W3V2C5 in #38 by AM05 → average DOS within approximately ±0.2 eV of the Fermi level 0.614 states/eV per atom
Rb2AgBi in Cmcm by DFT (PBEsol) → lowest zone-centre optic mode frequency (negative when imaginary) 26.01 1/cm
PtRh3B4 in #21 by DFT (r2SCAN) → heat of formation 0.0 eV/atom
FeBiO3 in #6 by BLYP (remark: not the ground state; doubtful: it includes the strain energy of another functional's geometry) → heat of formation -1.2 eV/atom